Simulation summary

Task: estimate the r²SCAN result for Ni5InSn2 in Cmmm.
Answer: mean distance from Sn to its 12 nearest neighbours 2.737 Å

Q: What does MACE-MPA-0 (machine-learned potential) give for the neutral He interstitial (He(i)) in Ba8Bi5Se in I-4 (28-atom supercell, referenced to the pure elements)?
A: The formation energy is 0.33 eV.